Crystal; System; Method; Remark; Average chain tilt angle with respect to the surface normal [degrees]
bare (0001) surface of α-Al₂O₃; ordered monolayer of the phosphonic acid C8H19O3P (R-PO(OH)2 → RPO3H* + H*, R = octyl, H* on a surface anion), 3.41 × 10¹⁴ molecules/cm², 2 per cell; rev-vdW-DF2; "this kind of calculation missed its lab check; such tilts were far too large; protons moved, so the layer isn't quite the equation's product; includes a rearrangement of the surface"; 50
bare Cu(111); ordered monolayer of the thiol C6H6S (R-SH → RS* + ½ H2, R = phenyl), 4.55 molecules per nm², 2 per cell; rev-vdW-DF2; "this kind of calculation missed its lab check; without the metal adatoms that real thiolates bind; such tilts were far too large"; 35.5